[r2SCAN+rVV10] Hf31.1Y2.7O66.2 glass (remark: a learned potential made the glass): density = 9.249 g/cm³, Young's modulus = 151 GPa, mean coordination of the cations = 6.47, mean bond length = 2.123 Å, formation energy = -3.75 eV/atom
[r2SCAN+rVV10] germanium-silicon-tellurium-selenium glass (5 at.% Ge, 28 at.% Si, 21 at.% Te and 46 at.% Se) (remark: a learned potential made the glass): density = 3.739 g/cm³, Young's modulus = 13.2 GPa, mean coordination = 2.66, mean bond length = 2.388 Å, formation energy = -0.250 eV/atom
[r2SCAN+rVV10] Si34.4Ca6.1O28.6N30.9 glass (remark: a learned potential made the glass): density = 2.835 g/cm³, Young's modulus = 152 GPa, mean coordination of the cations = 4.35, mean bond length = 1.872 Å, formation energy = -1.99 eV/atom
[r2SCAN+rVV10] In34Zn7.5O58.5 glass (remark: a learned potential made the glass): density = 6.707 g/cm³, Young's modulus = 105 GPa, mean coordination of the cations = 5.38, mean bond length = 2.139 Å, formation energy = -1.73 eV/atom
[r2SCAN+rVV10] In26.2Zn7.9Ga7.5O58.4 glass (remark: a learned potential made the glass): density = 6.463 g/cm³, Young's modulus = 109 GPa, mean coordination of the cations = 5.21, mean bond length = 2.094 Å, formation energy = -1.79 eV/atom
[r2SCAN+rVV10] amorphous Si39Mg35B26 oxide (remark: a learned potential made the glass): density = 2.513 g/cm³, Young's modulus = 74.9 GPa, mean coordination of the cations = 4.11, mean bond length = 1.752 Å, formation energy = -2.86 eV/atom
[r2SCAN+rVV10] gallium-indium-arsenic-selenium glass (13 at.% Ga, 9 at.% In, 19 at.% As and 59 at.% Se) (remark: a learned potential made the glass): density = 4.707 g/cm³, Young's modulus = 21.7 GPa, mean coordination = 2.94, mean bond length = 2.496 Å, formation energy = -0.336 eV/atom
[a learned potential] amorphous Ga10Ge6S84: density = 2.344 g/cm³, number density = 36.90 atoms/nm³, mean coordination = 2.35